Calculated properties

baddeleyite-type HfO2, fluorine interstitial, N↑ − N↓ equivalent to 2 μB at q = +1 and 1 μB at q = 0, higher-lying local minimum at q = +1
functional: hybrid DFT (HSE06)
remark: the same atoms are lower as another defect; such values missed their lab check
1D effective phonon energy ħΩ, charge +1, +1/0 CCD: 24 meV
relaxation energy in charge state 0, from the equilibrium geometry of charge state +1: 1.23 eV
Huang–Rhys factor on the q = 0 potential energy surface, starting from the q = +1 structure: 38
1D effective phonon energy ħΩ, charge 0, +1/0 CCD: 27 meV
full width at half maximum of the emission band at 0 K for electron capture at charge +1: 0.53 eV